- In2Al3N5 (P21): r2SCAN meta-GGA theoretical band gap 2.40 eV
- SrC3 (Pm): r2SCAN+rVV10 theoretical band gap 0.00 eV
- MgIn2Se4 (I-4): HSE06 hybrid DFT theoretical band gap 2.33 eV
- CsFeSiO4 (#173): HSE06 hybrid DFT theoretical band gap 4.59 eV
- CS2 (#137): HSE06 hybrid DFT theoretical band gap 0.73 eV
- TiWN2 (P41): r2SCAN meta-GGA theoretical band gap 0.31 eV
- Tm3ScS6 (C2/m): HSE06 hybrid DFT (remark: 4f levels left out) theoretical band gap 2.40 eV
- Y2ZrSnO6 (#5): r2SCAN meta-GGA theoretical band gap 2.33 eV
- LiFeAsO4 (#7): r2SCAN+U theoretical band gap 2.16 eV
- CaB2O4 (#173): r2SCAN meta-GGA theoretical band gap 6.53 eV
- ReBO4 (I41/amd): HSE06 hybrid DFT theoretical band gap 1.08 eV
- ScAl3C3 (#194): HSE06 hybrid DFT theoretical band gap 0.74 eV
- Fe3V2O8 (#36): HSE06 hybrid DFT theoretical band gap 2.01 eV
- SnMo2Se5 (P312): r2SCAN+rVV10 theoretical band gap 0.26 eV
- Mg3Sb2 (P-3m1): r2SCANh theoretical band gap 0.95 eV; vs lab value: band gap = 0.82 eV (hexagonal)
- LuB3O6 (#29): DD-r2SCANH with spin-orbit coupling theoretical band gap 9.25 eV
- CrSnSe2 (#139): HSE06 hybrid DFT theoretical band gap 0.00 eV
- HgNi3XeO8 (R-3m): r2SCAN+U theoretical band gap 1.33 eV
- tetragonal PtS: an optimally tuned hybrid with spin-orbit coupling theoretical band gap 1.40 eV; vs lab value: optical gap = 0.8 eV (298 K)
- K5Sr4Ta5Tc4O27 (#123): r2SCAN meta-GGA theoretical band gap 0.39 eV
- Na2NiBr4 (#55): HSE06 hybrid DFT theoretical band gap 3.54 eV
- Ni2InGaO5 (Pbam): r2SCAN+U theoretical band gap 2.02 eV
- Mg8GeSi3O16 (#115): G0W0 with spin-orbit coupling theoretical band gap 7.96 eV
- KLiLa5MoTc4O18 (#4): HSE06 hybrid DFT theoretical band gap 1.43 eV